First-principles data

a-SiO₂ surface at a coverage of 4.1 OH/nm², band of the bend of OH bonded to Si (the highest in wavenumber of 3 such; one mode per cell) at the reacting site after the step O-H* + O-MoOCl3* → (O)2MoOCl2* + HCl (earlier: MoOCl4 binds at O-H and loses Cl as HCl), 1.5 nm² cell by rev-vdW-DF2 (remark: such values missed their lab check in r2SCAN+rVV10; one small patch, and a learned potential made the glass; the product may have lower forms) → harmonic normal-mode frequency 1088 cm⁻¹
bare monoclinic HfO2(-111), band of the antisymmetric Hf-O stretch of O bonded to three Hf (mixed with the antisymmetric Hf-O stretch of O bonded to two Hf; skeletal bend at Hf bonded to seven O; one mode per cell) at the reacting site after the step HfCl3* → HfCl2* + Cl* (earlier: HfCl4 dissociates at its bond to Cl), 1.3 nm² cell by r2SCAN+rVV10 (remark: such values missed their lab check in r2SCAN+rVV10; the product may have lower forms; less sure, as it couples to atoms that were held) → harmonic normal-mode frequency 640 cm⁻¹
pristine Ru(0001), band of the symmetric C-H stretch of CH3 bonded to Si (one mode per cell) at the reacting site after the step SiHMe3 → SiMe3* + H*, 1.0 nm² cell by r2SCAN+rVV10 (remark: such values missed their lab check in r2SCAN+rVV10; the product may have lower forms) → harmonic normal-mode frequency 2995 cm⁻¹, Morse-corrected vibrational frequency 2867 cm⁻¹, harmonic frequency with H replaced by D 2150 cm⁻¹
Si(111) slab with H atoms on the remaining surface sites, band of the symmetric Si-H stretch of SiH3 bonded to Si (one mode per cell) at the reacting site after the step Si2H6(g) → Si2H5* + H* (at two neighbouring top atoms (bare Si and bare Si)), 1.2 nm² cell by r2SCAN+rVV10 (remark: the product may have lower forms) → harmonic normal-mode frequency 2200 cm⁻¹, Morse-corrected vibrational frequency 2123 cm⁻¹, harmonic frequency with H replaced by D 1568 cm⁻¹
β-phase Si₃N₄ (0001) surface with areal densities of 6.0 NH₂/nm² and 6.0 NH/nm², band of the Si-N stretch of NH2 bonded to Si (3 modes per cell) at the reacting site before the step N-H* + SiPh(OMe)3 → N-SiPh(OMe)2* + MeOH, 1.5 nm² cell by r2SCAN+rVV10 (remark: such values missed their lab check in r2SCAN+rVV10) → intensity-weighted band center in the harmonic approximation 835 cm⁻¹, harmonic frequency with H replaced by D 794 cm⁻¹
O/Mo(110) (2×1), 0.5 ML in threefold hollow sites, band of the in-plane vibration of H bonded to three Mo (the lower in wavenumber of 2 such; 2 modes per cell) at the reacting site after the step H2 → H* + H* (H2 dissociates at a bond to H), 1.1 nm² cell by PBEsol (remark: such values missed their lab check in r2SCAN+rVV10; the product may have lower forms) → intensity-weighted band center in the harmonic approximation 733 cm⁻¹
wurtzite GaN (P63mc), S on N's site next to a vacancy of N, charge 0, Cs symmetry, local vibrational mode: the highest of 3, mainly a stretch of Ga-S, in a phonon gap by PBEsol at r2SCAN's lattice (remark: its lab check passed, but had no case like this; the structure may be metastable in r2SCAN) → mode frequency (harmonic) 371 cm⁻¹